With HSE06 hybrid DFT, we obtain for Ti<sub>3</sub>VWC<sub>5</sub> in R3m, No. 160 a density of states within about 0.4 eV of the Fermi level of 0.284 states/eV per atom.